DFT-HSE06 predicts that a Si vacancy with added H near the interface of SiO2 on Si0.75Ge0.25(001) strained to Si (3.5 Å into the Si0.75Ge0.25 from interface 1) (remark: one site in one model; a nearby site is lower; a lower state of another sort isn't counted; the defect moves or rebonds away from this site; not checked against measurements) has a dissociation energy for release of a free H atom, defect charge q = +1 in both initial and final states of 3.69 eV and a binding energy with respect to free atomic hydrogen for a Fermi level at the Si0.75Ge0.25 conduction-band edge (positive means favourable) of 3.52 eV. DFT-r2SCAN predicts that a near-interface Si vacancy with added H at Si3N4 on Si(001) (distance from interface 1 into the Si: 3.8 Å) (remark: one site in one model; the defect moves or rebonds away from this site; includes a wider rearrangement of the stack; its rebonding leaves an atom further out short of a bond; the passivant doesn't stay bonded at the defect; not checked against measurements) has a binding energy relative to an isolated H atom with the Fermi level at Si midgap (positive = bound) of 2.60 eV.